With r2SCAN meta-GGA, we obtain for CaRhZn₄ [Pmma, orthorhombic] an average QTAIM charge of Ca of 1.35 e, an average QTAIM charge of Rh of -1.04 e and an average QTAIM charge of Zn of -0.08 e.

Calculations on Ga₂VBr₈ [C2/m, monoclinic] with HSE06 hybrid DFT yield a calculated energy band gap of 3.16 eV.

With HSE06 hybrid DFT, we obtain for LiFe(PO₄)(OH) [P1̄, triclinic] a calculated energy band gap of 4.01 eV.

With r2SCAN meta-GGA, we obtain for PdAu₇In₄ [P1̄, triclinic] a D(EF) of 0.32 per eV per atom.

With r2SCAN meta-GGA, we obtain for Sr₂Pd₃GeSb₄ [P4̄m2, tetragonal] an electronic density of states N(EF) with SO coupling of 0.34 per eV per atom.

With r2SCAN meta-GGA, we obtain for W₂Ru₅ZnB₂ [P4/mbm, tetragonal] an imaginary part of the interband dielectric function at 0.5 eV of 35, an imaginary part of the interband dielectric function at 0.75 eV of 22, an imaginary part of the interband dielectric function at 1 eV of 27, an imaginary part of the interband dielectric function at 1.25 eV of 34, an imaginary part of the interband dielectric function at 1.5 eV of 36 and an imaginary part of the interband dielectric function at 2 eV of 25.

Calculations on Na₅EuTaAs₄ [Cc, monoclinic] with r²SCAN+rVV10 yield a Ta NQCC (absolute value) of 540 MHz and a highest NQR transition frequency for Ta of 115 MHz.

With r2SCAN meta-GGA, we obtain for MgZr₃Co₈ [R3m, rhombohedral] a Drude plasma frequency of 2.78 eV, a r.m.s. Fermi speed of 1.99 ×10⁵ m/s, a resistivity–mean free path product (ρλ) of 16.0 ×10⁻¹⁶ Ω m², a smallest principal plasma frequency of 2.65 eV, a maximum Drude plasma frequency of 2.84 eV and a product of resistivity and electron mean free path along the most favourable axis of 15.3 ×10⁻¹⁶ Ω m².